Simulation summary

Pt3Pd13 (Amm2), neutral Pd vacancy (site 1 of 7), 32-atom cell / r²SCAN / density of states within about 0.4 eV of the Fermi level: 1.587 states/eV per atom
Ru$_{2}$Si (Pnma), Pb replacing Ru (Pb$_\text{Ru}$) (site 1 of 2), doped with 6.25% lead / MGGAC / density of states within about 0.4 eV of the Fermi level: 0.692 states/eV per atom
FeCoNiAl (F$\bar{4}$3m) / HSE / density of states within about 0.4 eV of the Fermi level: 0.277 states/eV per atom / spin polarisation near the Fermi level: -24.28 % / largest spin moment on one atom: 3.530 μB
Ti3Cu2O (P4132), Ni substituting for Cu, 1 in 8 / r²SCAN / density of states within about 0.4 eV of the Fermi level: 0.910 states/eV per atom
NbPt$_{12}$Al$_{3}$ (P4/mmm) / v2-sregTM / density of states within about 0.4 eV of the Fermi level: 0.460 states/eV per atom
SrCuO$_{2}$ (Cmcm), Pd replacing Cu (Pd$_\text{Cu}$), substituted fraction x = 1/8 / GGA-PBEsol / density of states within about 0.4 eV of the Fermi level: 0.183 states/eV per atom
Hf$_{5}$Ga$_{2}$C$_{3}$ (C2/m), B replacing C (B$_\text{C}$) (site 2 of 2), substituted fraction x = 1/9 / GGA-PBEsol / density of states within about 0.4 eV of the Fermi level: 0.296 states/eV per atom
NbW$_{2}$Mo$_{3}$Co$_{7}$ (R3m), neutral Co vacancy (V$_\text{Co}$) (next to 5 Co, 4 Mo and 3 W), calculated in a cell of 52 atoms / r²SCAN / density of states within about 0.4 eV of the Fermi level: 1.037 states/eV per atom / spin polarisation near the Fermi level: -21.00 % / net spin moment of the cell: 42.29 μB / largest spin moment on one atom: 1.918 μB
Sc$_{3}$P$_{2}$ (Pnma) / HSE12 / density of states within about 0.4 eV of the Fermi level: 0.394 states/eV per atom
Ti5Si4 (P41212), As substituting for Si (site 2 of 2), 1 in 16 / HSE12s / density of states within about 0.4 eV of the Fermi level: 0.441 states/eV per atom
Cd$_{3}$SnS$_{4}$ (P4/mmm) / r2SCAN+SOC / density of states within about 0.4 eV of the Fermi level: 0.097 states/eV per atom
ScCuZnAl (F-43m) / HSE / density of states within about 0.4 eV of the Fermi level: 0.247 states/eV per atom